Computed values

When rhombohedral CaPd2NiGa4 in R-3m, rhombohedral is calculated with PBEsol, the volume is 16.7 Å³/atom.
When the (100) surface plane of monoclinic Mg2HfO4 in C2/m, monoclinic (film 5.3 angstroms in thickness) is calculated with HSE06, the calculated band gap E_g is 5.49 eV.
When the point defect H_i^{0} in monoclinic UCu2P2O10 in C2/m, monoclinic (30 atoms/cell) is calculated with r2SCAN (remark: doubtful), the net spin magnetic moment per cell is 0.248 μ_B and the largest single-site spin moment (m_max) is 0.625 μ_B.
When Au2C3SeS2 in P-1 is calculated with PET-OMAD-S (machine-learned potential), the elastic Debye temperature θ_D is 168.4 K.